Computed values

compound & space group & case & theory & remark & result & experiment \\
\hline
Ga2 Se1 Te1 & #164 & free-standing 2D crystal, 2 monolayers & PBE+D3(BJ) & - & IP 4.97 eV & - \\
Be1 Co2 O3 & #44 & neutral Co monovacancy (V_Co), 30-atom supercell & PBE & doubtful: the moment doesn't fit the electron count, so bands are partly filled on this k-mesh & calculated largest energy gap near the Fermi level 0.387 eV; calculated energy gap between occupied and unoccupied states 0.000 eV & - \\
N3 Ti2 Zr1(10-10) slab & #164 & 8.0-Å-thick slab & PBEsol & - & average nearest-neighbor distance 2.017 Å; geometric slab thickness excluding atomic radii 6.770 Å; shortest interatomic distance d_min 1.926 Å & - \\
Cu1 Ga1 S1 Se1 & #24 & neutral Se monovacancy (V_Se), 32-atom cell, chemical potentials of the pure elements & PBE & - & formation enthalpy 2.30 eV & - \\
Al1 Cd1 Ga1 Se4 & #5 & - & PBEsol & - & calculated electronic band gap 1.58 eV & - \\
Ga3As2Sb & Imm2 & (010) surface, 6.2 Å film & PBEsol & - & average nearest-neighbor distance 2.497 Å; geometric slab thickness excluding atomic radii 4.596 Å; shortest interatomic distance d_min 2.467 Å & - \\
Ge7 Si5 & #5 & Ga replacing Si (Ga_Si) (next to 2 Ge and 2 Si), 6.67% Ga doping & r2SCAN & - & a-axis length 12.47 Å; lattice parameter b 5.564 Å; c-axis lattice parameter 7.894 Å; average bond length at the dopant site (4 nearest neighbors) 2.409 Å; volume change per atom 0.392 % & - \\
Fe3 Mn1 Ni1 Pt1(110) slab & #99 & 5.4-Å-thick slab & PBEsol & - & density of states within about 0.2 eV of the Fermi energy 1.184 states/eV per atom; spin polarization near EF -46.64 %; largest single-site spin moment (m_max) 3.673 μB & - \\
Hf2 Se3 Te3 Ti1 & #8 & free-standing 2D crystal, 2 monolayers & PBE+D3(BJ) & - & density of states within about 0.2 eV of the Fermi energy 0.258 states/eV per atom & - \\
GaAl3As4 & Cm & (010) surface, 8.0 Å film & r2SCAN & doubtful: it includes the strain energy of another functional's geometry & E_surf 0.74 J/m² & - \\
Li2CdSnS4 & Pmn21 & - & HSEsol & - & calculated electronic band gap 3.01 eV & band gap = 3.26 eV (orthorhombic) \\
Ga6 Se1 Te5 & - & free-standing 2D crystal & revPBE+D3(BJ) & doubtful: it includes the strain energy of another functional's geometry & ΔE_mix vs. isostructural 2D GaSe and 2D GaTe 4.826 meV atom⁻¹ & - \\